DFT results

| compound | system | functional | remark | result |
|---|---|---|---|---|
| reaction ZrI4* + SiCl3* → ZrI3* + SiCl3I* on Si-terminated ZrSi2(021) (axes c < a < b) | - | RPBE//rev-vdW-DF2 | this method puts whole depositions too far uphill | reaction energy (each species adsorbed separately) 0.70 eV |
| Cu (111), bare | reaction SiH3(nBu) → C4H11Si* + H* (by C-H scission; SiH3(nBu) = butylsilane), 0.88 nm² surface unit cell | RPBE//r²SCAN+rVV10 | not checked against measurements | reaction energy (from the separated reactants to the adsorbed products, with the surface annealed) 1.73 eV |
| the reaction Mo(N(CH3)2)* → Mo(CH3NCH2)* + H* on Mo(110) | - | r²SCAN+rVV10//rev-vdW-DF2 | this method puts whole depositions too far uphill | reaction energy (each species adsorbed separately) -0.87 eV |
| methyl-functionalized amorphous SiO2 (model of SiOCH) with 2.8 Si-CH3/nm² and 1.4 OH/nm² | reaction OH* + EtOH → OEt* + H2O (EtOH = ethanol), 1.45 nm² surface unit cell | ωB97M-V//r²SCAN+rVV10 with a CCSD(T) cluster correction | not checked against measurements; one patch of a glass that a learned potential made; the slab may have a lower form | reaction energy (from the separated reactants to the adsorbed products) -0.54 eV; reaction energy (from the separated reactants to the separated products) -0.23 eV; desorption energy of the gaseous product 0.31 eV |
| amorphous SiO2 (OH/Si = 1/6, modeled as Si36O75H6) | reaction Si-OH + NH3 → Si-NH2 + H2O of one molecule with one Si-OH bond, lowest located in a site search for this bond type | r²SCAN on r²SCAN+rVV10 geometries | the same calculation in r2SCAN+rVV10 missed its lab check on reaction energies; the glass is a bond-switching model | reaction energy (from the free gas and the empty glass, with the by-product removed to the gas, negative if favourable) 0.46 eV |
| elementary step IrO2* + * → IrO* + O* on Ir(111) | - | r²SCAN+rVV10//rev-vdW-DF2 | this method puts whole depositions too far uphill | reaction energy (each species adsorbed separately) -0.46 eV |
| MoF6* + H* → MoF5* + HF* on the Mo/N-terminated β-Mo2N(001) surface | - | r²SCAN+rVV10//rev-vdW-DF2 | this method puts whole depositions too far uphill; may include the slab's own magnetism | reaction energy (each species adsorbed separately) -0.76 eV |
| buckled-dimer p(2×2) phase of the clean (100) face of silicon | reaction BCl3 → BCl2* + Cl*, 1.18 nm² surface unit cell | HSE06-D3(BJ)//r²SCAN+rVV10 | not checked against measurements | reaction energy (from the separated reactants to the adsorbed products) -2.45 eV |
| Ge(001)-2×1:H (otherwise fully H-covered) at +1.5% in-plane strain | reaction Cl* + H* → HCl(g) (recombinative desorption) at the two atoms of one dimer (Ge-Cl and Ge-H), surface cell area 2.64 nm² | HSE06-D3(BJ)//r²SCAN+rVV10 | not checked against measurements | reaction energy (to the separated products) 2.08 eV |
| SiHF2* → SiF2* + H* step on the Si-terminated PtSi(011) slab (axes b < a < c) | - | r²SCAN+rVV10//rev-vdW-DF2 | not checked against measurements | reaction energy (each species adsorbed separately) -0.38 eV |
| cleavage of acac* into CH3CCHC(CH3)O* and O* on Al/Co-terminated CoAl(110) | acac: acetylacetonate | optB88-vdW//rev-vdW-DF2 | not checked against measurements | reaction energy (each species adsorbed separately) -0.37 eV |
| Ti(CH3)Cl2* → TiCl2* + CH3* on Al-terminated γ-TiAl(110) | - | optB88-vdW//rev-vdW-DF2 | this method puts whole depositions too far uphill | reaction energy (each species adsorbed separately) 0.26 eV |
| bare W(110) | reaction acetone → C3H5O* + H* (by C-H scission), 1.13 nm² cell | rev-vdW-DF2//r²SCAN+rVV10 | not checked against measurements | reaction energy (from the separated reactants to the adsorbed products, with the surface annealed) -2.45 eV |
| the reaction SiI4* → SiI3* + I* on Si-terminated TaSi2(10-12) | - | rev-vdW-DF2 | not checked against measurements; the surface itself rearranges | reaction energy (each species adsorbed separately) -1.72 eV |
| decomposition of adsorbed Ru(CO)2 to adsorbed Ru(CO) and adsorbed CO on Ru(0001) with 11.8 preadsorbed O atoms per nm² | 1.02 nm² surface supercell | rev-vdW-DF2 | this method puts whole depositions too far uphill | reaction energy (each species adsorbed separately) -0.17 eV |
| dissociation of adsorbed CH3CH2CH2CH3 into adsorbed CH3CH2CH2CH2 and adsorbed H on the Si-terminated (021) surface of C49-TiSi2 (indexed with a < c < b) | - | r²SCAN+rVV10//rev-vdW-DF2 | not checked against measurements | reaction energy (each species adsorbed separately) -0.69 eV |
| the reaction Ni(CH3N(CH3)CH2C(CH3)O)* → Ni* + CH3N(CH3)CH2C(CH3)O* on Ni-terminated δ-Ni2Si(100) (axes b < a < c) | - | rev-vdW-DF2 | this method puts whole depositions too far uphill | reaction energy (each species adsorbed separately) 0.07 eV |
| the reaction CH3O* → CH3* + O* on Pt(111) | - | rev-vdW-DF2 | not checked against measurements | reaction energy (each species adsorbed separately) -0.29 eV |
| the reaction AlF* → Al* + F* on Rh(111) | - | rev-vdW-DF2 | this method puts whole depositions too far uphill | reaction energy (each species adsorbed separately) 2.13 eV |
| the reaction MoOI3* → MoOI2* + I* on Si-terminated Mo3Si(110) | - | optB88-vdW//rev-vdW-DF2 | this method puts whole depositions too far uphill | reaction energy (each species adsorbed separately) -0.24 eV |
| amorphous HfO2 with 6.7 OH per nm² | reaction Hf(NMe2)4 → HfC8H24N4(H)* (in which the surface's O-H bond parts, with what it took from the surface in brackets; Hf(NMe2)4 = tetrakis(dimethylamido)hafnium) at a full inhibitor layer of (diethylamino)trimethylsilane (bound by SiMe3(NEt2) + H* → SiC3H9* + C4H11N; 2.5 per nm²), less one molecule per cell,, 1.19 nm² cell | rev-vdW-DF2//r²SCAN+rVV10 | not checked against measurements; a product has no bond to the surface, and might desorb; one patch of a glass that a learned potential made | reaction energy (from the separated reactants to the adsorbed products) -0.68 eV |
| the reaction TiCl4* + AlCl2* → AlCl3* + TiCl3* on Al-terminated Al3Ti(110) | - | rev-vdW-DF2 | this method puts whole depositions too far uphill | reaction energy (each species adsorbed separately) 0.20 eV |
| the reaction CH3CHCH2* → CH2CHCH2* + H* on Co(0001) | - | rev-vdW-DF2 | not checked against measurements | reaction energy (each species adsorbed separately) -0.35 eV |
| scission of chemisorbed SiCl3N(CH3)2 into adsorbed SiCl2N(CH3)2 and adsorbed Cl on CsCl-type RuSi(110) with Ru/Si termination | - | rev-vdW-DF2 | not checked against measurements | reaction energy (each species adsorbed separately) -0.91 eV |